Calculated properties

Calculations on Ba<sub>2</sub>HgAsSb (P2<sub>1</sub>/m, no. 11) with PBEsol yield a formation energy of -0.87 eV per atom.
With HSE06, we obtain for IrCo<sub>2</sub>Al<sub>2</sub>Ga (I4/mmm, no. 139) (remark: doubtful) a formation energy of -0.59 eV per atom.
With r2SCAN, we obtain for SrPdP (P6<sub>3</sub>/mmc, no. 194) a formation energy of -1.13 eV per atom.
Calculations on HfZrSb (C2/c, no. 15) with optB88-vdW (remark: doubtful: it includes the strain energy of another functional's geometry) yield a formation energy of -0.51 eV per atom.
Calculations on LaAlCl6 (Fm-3m) with LAK yield a formation energy of -2.17 eV per atom.
With PBEsol, we obtain for YSc<sub>2</sub>Au<sub>3</sub> (P4/mmm, no. 123) a formation energy of -0.84 eV per atom.
With SCAN, we obtain for ordered PbGe<sub>0.25</sub>Sn<sub>0.75</sub> (P-43m, no. 215) (remark: doubtful: it includes the strain energy of another functional's geometry) a formation energy of 0.08 eV per atom.
With r2SCAN, we obtain for YSc<sub>2</sub>GaN<sub>4</sub> (Cmmm, no. 65) a formation energy of -1.57 eV per atom.